{"compound": "trigonal IrPdCaO6", "space_group": "P-31c", "method": "r2SCAN", "rms displacement along one axis at 298 K (Ca) [Å]": 0.085, "rms displacement along one axis at 298 K (Pd) [Å]": 0.065, "rms displacement along one axis at 298 K (Ir) [Å]": 0.065, "rms displacement along one axis at 298 K (O) [Å]": 0.088}
{"compound": "orthorhombic ZrPbS3", "space_group": "Pnma", "system": "negative charge carriers (e⁻)", "method": "r2SCAN + SOC", "Seebeck coefficient at 300 K (doping 1e+18 per cm³) [μV/K]": -614, "Seebeck coefficient at 300 K (doping 1e+19 per cm³) [μV/K]": -417, "Seebeck coefficient at 300 K (doping 1e+20 per cm³) [μV/K]": -228, "Seebeck coefficient at 300 K (doping 1e+21 per cm³) [μV/K]": -66}
{"compound": "FePS", "space_group": "P21/c", "method": "r2SCAN", "remark": "without LO-TO splitting", "highest zone-center phonon [cm⁻¹]": 482}
{"compound": "orthorhombic LaPS", "space_group": "Pnma", "system": "p-type conduction", "method": "r2SCAN + SOC", "remark": "The undoped crystal's own electrons and holes change the coefficient by 10 μV/K or more up to 10¹⁹ per cm³ at 600 K and up to 10²⁰ at 900 K, and the second set's often at heavier doping and lower temperature too. Those values, of which some even have their sign reversed, hang on the gap, and on giving electrons and holes the same relaxation time. r2SCAN usually makes a gap too narrow. HSE06 gives these bands a gap of 0.73 eV", "Seebeck coefficient at 900 K (doping 1e+18 per cm³) [μV/K]": -235, "Seebeck coefficient at 900 K (doping 1e+19 per cm³) [μV/K]": -78, "Seebeck coefficient at 900 K (doping 1e+20 per cm³) [μV/K]": 321, "Seebeck coefficient at 900 K (doping 1e+21 per cm³) [μV/K]": 153}
{"compound": "β-cobalt tetraborate", "method": "r2SCAN+U", "isochoric specific heat at 298 K [J/(g K)]": 0.697}
{"compound": "tetragonal Ga3AgAs2Se2", "space_group": "P-4m2", "system": "p-type conduction", "method": "r2SCAN + SOC", "remark": "The undoped crystal's own electrons and holes change the coefficient by 10 μV/K or more up to 10¹⁸ per cm³ at 600 K and up to 10¹⁹ at 900 K, and the second set's often at heavier doping and lower temperature too. Those values, of which some even have their sign reversed, hang on the gap, and on giving electrons and holes the same relaxation time. r2SCAN usually makes a gap too narrow. HSE06 gives these bands a gap of 0.87 eV", "Seebeck coefficient at 900 K (doping 1e+18 per cm³) [μV/K]": -156, "Seebeck coefficient at 900 K (doping 1e+19 per cm³) [μV/K]": 262, "Seebeck coefficient at 900 K (doping 1e+20 per cm³) [μV/K]": 311, "Seebeck coefficient at 900 K (doping 1e+21 per cm³) [μV/K]": 142}
{"compound": "rhombohedral SnCs4Br6", "space_group": "R-3c", "method": "r2SCAN+rVV10", "mean on site force constant (Cs) [N/m]": 27, "mean on site force constant (Sn) [N/m]": 62, "mean on site force constant (Br) [N/m]": 30}
{"compound": "YBi2O4Br", "space_group": "P4/mmm", "system": "at 300 K", "method": "r2SCAN", "frequency below which heat is carried (50%) [cm-1]": 61, "frequency below which heat is carried (90%) [cm-1]": 279}
{"compound": "Na3As", "space_group": "P63/mmc", "method": "r2SCAN", "highest polar longitudinal frequency [cm-1]": 224}
{"compound": "CsF2", "space_group": "I4/mmm", "method": "r2SCAN", "mean phonon frequency (Cs) [cm-1]": 62, "mean phonon frequency (F) [cm-1]": 167}
{"compound": "orthorhombic Al2FeTeO8", "space_group": "Cmmm", "system": "evaluated at temperature T = 600 K", "method": "r2SCAN+U", "lattice thermal conductivity (a) [W/(m K)]": 17, "lattice thermal conductivity (b) [W/(m K)]": 10, "lattice thermal conductivity (c) [W/(m K)]": 22}
{"compound": "perovskite potassium vanadium trifluoride", "space_group": "Pm-3m", "method": "r2SCAN+U and HSE06", "strongest infrared line [cm-1]": 479, "strongest infrared line's intensity [km/mol]": 771, "total infrared intensity [km/mol]": 1061, "highest polar longitudinal frequency [cm-1]": 567}